First-principles data

Q: What does PBEsol give for the (100) SrZnIn2Sn surface (I4mm) (9.5 Å thick layer)?
A: The surface energy σ is 0.6 J/m².

Task: estimate the LDA result for HfZrMo2Si2 (Pmn21) (remark: doubtful: it includes the strain energy of another functional's geometry).
Answer: E_mix (ref. HfMoSi and ZrMoSi, both Pnma) 0.954 meV atom⁻¹

Q: What does r²SCAN give for W_Ta in a sheet of PtTa2Se6 (substitution level 1/6)?
A: The density of states within about 0.4 eV of the Fermi energy is 0.180 states/eV per atom.

Task: estimate the r²SCAN result for Ta2NbW3 (Cmmm).
Answer: cell volume per atom 17 Å^3/atom

Task: estimate the PET-MAD-S 1.6 (machine-learned potential) result for a neutral Te vacancy (next to 3 Hf) in a sheet of Hf2PtSe4Te2 (27-atom cell, from the pure elements).
Answer: formation enthalpy 1.8 eV

Task: estimate the r²SCAN+D4 result for the (001) surface of AgInBi (Immm) (11.7 Å film) (remark: doubtful).
Answer: density of states within about 0.2 eV of the Fermi energy 0.556 states/eV per atom

Q: What does LAK give for CdGaNO (Pca21) (remark: doubtful: it includes the strain energy of another functional's geometry)?
A: The ΔH_f is -1.0 eV/atom.

Task: estimate the r²SCAN result for Ni_Li in dilithium cuprate (Li2CuO2) (C2/m) (substitution level 1/12).
Answer: substitutional energy 3.1 eV

Q: What does r²SCAN give for Cu2SnTe2S (Cc)?
A: The cell volume per atom is 25 Å^3/atom.

Task: estimate the r²SCAN result for Y3GaN (Pm-3m).
Answer: density of states within about 0.4 eV of the Fermi energy 0.382 states/eV per atom

Q: What does HSE06 give for Ra2AsI (R-3m) (remark: doubtful)?
A: The directionally averaged hole effective mass (harmonic mean) is 1.324 m_0.

Task: estimate the PBEsol result for Sr2HgAsSb (Cmc21).
Answer: G_Hill 21.79 GPa, Hill-averaged Young's modulus 55.35 GPa, VRH Poisson's ratio 0.270, polycrystalline longitudinal sound velocity 3.308 km/s, transverse sound velocity v_t of the polycrystalline aggregate 1.857 km/s and θ_D from elastic constants 197.8 K

Task: estimate the optB86b-vdW result for Sn substituting for P (site 1 of 2) in CaP (P-62m) (1 in 18) (remark: doubtful).
Answer: total spin moment per cell 0.498 Bohr magnetons and maximum atom-resolved spin moment 0.130 Bohr magnetons

Q: What does r²SCAN give for Sb_Ag (site 1 of 2) in 4H hexagonal metallic silver (substitution level 1/36)?
A: The density of states within about 0.4 eV of the Fermi energy is 0.273 states/eV per atom.

Task: estimate the PBEsol result for ZnCd3SSeTe2 (Pm).
Answer: mean bond length at the Cd site for 4-fold coordination 2.690 Å and mean bond length at the Zn site for 4-fold coordination 2.547 Å

Task: estimate the r²SCAN result for Mn_Ni⁰ (site 1 of 2) in MnNi6Zn (P-6m2) (24-atom simulation cell).
Answer: density of states within about 0.4 eV of the Fermi energy 0.682 states/eV per atom, spin polarization ratio near the Fermi energy -43.35 %, total spin moment per cell 24 Bohr magnetons and maximum atom-resolved spin moment 3.633 Bohr magnetons

Task: estimate the HSE06 result for the (110) Sr2Zr3O8 surface (C2/m) (11.2 Å thick layer).
Answer: surface energy σ 1.0 J/m²

Q: What does r²SCAN+rVV10 give for Mg3CoF8 (C2/m) (remark: doubtful: it includes the strain energy of another functional's geometry)?
A: The ΔH_f is -3.5 eV/atom.

Task: estimate the BEEF-vdW result for the (101) V4FeGe3 surface (I4/mcm) (8.5 Å thick layer).
Answer: magnetic moment per atom 0.3 Bohr magnetons per atom

Task: estimate the r²SCAN result for a neutral Pd-on-Nb antisite in Nb2Pd9Sb (P4/mmm) (24-atom cell, from the pure elements).
Answer: formation enthalpy 0.5 eV

Q: What does PBEsol give for Cu2HfAs2 (P-3m1)?
A: The density of states within about 0.4 eV of the Fermi energy is 0.197 states/eV per atom.

Q: What does HSEsol give for Ge_Fe⁰ (next to 1 Co, 9 Fe and 4 Ge) in Fe4CoGe2 (R-3m) (28-atom simulation cell) (remark: doubtful: the cells may be in different spin or electronic states, so their differences needn't come from the stated change)?
A: The density of states within about 0.4 eV of the Fermi energy is 0.307 states/eV per atom, the spin polarization ratio near the Fermi energy is -31.24 % and the total spin moment per cell is 45.81 Bohr magnetons.

Q: What does PBEsol give for In substituting for Ge (site 1 of 6) in Ge3Si (R3m) (1 in 24) (remark: doubtful)?
A: The total spin moment per cell is 0.301 Bohr magnetons and the maximum atom-resolved spin moment is 0.025 Bohr magnetons.

Task: estimate the optB88-vdW result for Hf_Nb in 2H-niobium(IV) selenide (substitution level 1/8) (remark: doubtful: it includes the strain energy of another functional's geometry).
Answer: substitutional energy -0.8 eV

Task: estimate the r²SCAN result for the (100) Ti4Al surface (Imma) (6.6 Å thick layer).
Answer: density of states within about 0.2 eV of the Fermi energy 1.498 states/eV per atom

Task: estimate the PBEsol result for the (10-11) surface of Ir2Ni3 (R-3m) (9.1 Å film).
Answer: density of states within about 0.2 eV of the Fermi energy 1.744 states/eV per atom, spin polarization ratio near the Fermi energy -19.64 % and maximum atom-resolved spin moment 0.558 Bohr magnetons

Q: What does optB88-vdW give for the (010) Sr8MgIn2 surface (Immm) (9.6 Å thick layer)?
A: The work function is 2.5 eV.

Q: What does HISS give for Tl_Al (site 2 of 2) in In4GaAl3P8 (Cm) (substitution level 1/6)?
A: The computed max. energy gap near E_F is 2.281 eV and the computed gap between the highest occupied and lowest unoccupied levels is 2.281 eV.

Q: What does r²SCAN+rVV10 give for Va_Ge⁰ (site 2 of 3) in Y2CuNi3Ge4 (P-4m2) (30-atom simulation cell)?
A: The density of states within about 0.4 eV of the Fermi energy is 0.485 states/eV per atom.

Q: What does HISS give for Ba6Os2N6O (R-3) (remark: doubtful: the cell isn't fully relaxed)?
A: The computed VBM–CBM gap is 0.0 eV.

Q: What does PET-OMat-S (machine-learned potential) give for Ga_Al⁰ (site 1 of 3) in In2Ga2Al3N7 (Cm) (28-atom simulation cell, with respect to the elemental phases)?
A: The formation enthalpy is 1.9 eV.

Task: estimate the HSE06 result for the (010) Sc3As2Se surface (Immm) (10.8 Å thick layer).
Answer: density of states within about 0.2 eV of the Fermi energy 0.227 states/eV per atom